DFT results

| Crystal | Space group | Method | Result |
|---|---|---|---|
| BaPtSn | C2/m | r2SCAN | ħω_p (intraband, unscreened) 3.23 eV; smallest eigenvalue of the unscreened plasma frequency tensor 1.96 eV; lowest plasmon energy 11.00 eV; fraction of incident sunlight absorbed by an opaque specimen 50 %; visible light transmittance of a 10 nm film 40 %; spectral width of the hyperbolic regime 0.00 eV |
| K2MnH9 | No. 189 | r2SCAN | energy separation between the two highest valence bands 0.00 eV |